First-principles data

r2SCAN ΔSCF run on amorphous InGaZnO4, O atom (neighbours Ga at 1.86 Å (which has 4 O), Zn at 2.03 Å (5 O), In at 2.20 Å (6 O), In at 2.31 Å (6 O); 3.73 Å from the defect) at an O vacancy holding one H (charge +1; as H on metal; the missing O was bonded to 1 In, 2 Ga and 1 Zn; nearest metals Zn at 2.0 Å, Ga at 2.2 Å, In at 2.3 Å, Zn at 3.3 Å and Ga at 3.4 Å) (remark: not checked against measurements; a learned potential made the glass; includes a lasting rearrangement of the glass; without the cell's charged background, about 0.2 eV higher per unit of positive charge) finished: O 1s core-level shift (CLS) from the mean O binding energy in the pristine film = 0.14 eV